Simulation summary

Formula	Space group	System	Functional	Remark	Result
S atom adsorbed on the clean Ir(111) surface	-	areal density of adsorbates: 0.98 nm⁻²	vdW-DF2	the same calculation in r2SCAN+rVV10 missed its lab check	E_slab+ads − E_slab − E_ads,free -4.51 eV
CF3⁻ + CF3CO fragmentation channel in DEA to gaseous (CF3)2CO	-	parent molecule: hexafluoroacetone	CCSD(T)//ωB97X-D3(BJ)	not checked against measurements	thermochemical threshold at 0 K 1.76 eV
InGaZnO4 in a low-density amorphous state at 5.53 g/cm³	-	O atom (bonded to 1 In, 1 Ga and 1 Zn; 3.38 Å from the defect) at interstitial H (charge +1; as a hydroxyl; nearest metals Ga at 2.3 Å, Zn at 2.6 Å, Zn at 2.7 Å, Ga at 2.9 Å and In at 3.1 Å)	r2SCAN	such values missed their lab check; a learned potential made the glass	¹⁷O NMR quadrupolar coupling parameter C_Q 4.49 MHz; η (EFG) 0.58
elemental silicon	-	complex of antimony on a lattice site and interstitial hydrogen, ground-state structure at each charge state q	r2SCAN	-	lowest principal value of the force dipole tensor at defect charge q = 0 (positive when it dilates the crystal) 7.7 eV; median of the three elastic dipole tensor eigenvalues for the defect with charge 0 (positive when the crystal tends to expand) 7.7 eV; largest principal value of the elastic dipole tensor in charge state 0 (positive for lattice expansion) 9.2 eV
gas-phase reaction Ba(OEt)2 → BaH(OEt) + MeCHO	-	-	r2SCAN-D4//PBE0-D3(BJ)	not checked against measurements	ΔH_rxn at 298 K 232.3 kJ/mol
hexagonal tungsten monocarbide	No. 187	freestanding 4.97 nm (0001) film, conduction along [1-100] at 300 K, 35 layers of atoms, each face ending in tungsten	r2SCAN	not checked against measurements	ballistic conductance per width G/W at -0.2 eV relative to the Fermi level 23.7 G₀/nm; ballistic conductance per width G/W at -0.1 eV relative to the Fermi level 21.2 G₀/nm; ballistic conductance per width G/W at +0.1 eV relative to the Fermi level 15.6 G₀/nm; ballistic conductance per width G/W at +0.2 eV relative to the Fermi level 13.8 G₀/nm
gas-phase dissociation MgH(tBu) → MgH + tBu	-	-	ωB97M-V//ωB97X-D3(BJ)	not checked against measurements	bond dissociation energy (BDE) at 0 K 2.09 eV
CF2 on amorphous Si2N2O with 1.7 NH2/nm², 3.4 OH/nm² and 3.4 NH/nm²	-	adsorbed as the whole molecule, 0.85 per square nanometre	ωB97M-V//r2SCAN+rVV10	not checked against measurements; one small patch, and a learned potential made the glass; the surface is metastable, as it has a lower form; at best metastable, as a reacted form is lower in r2SCAN+rVV10	E_slab+ads − E_slab − E_ads,free -0.60 eV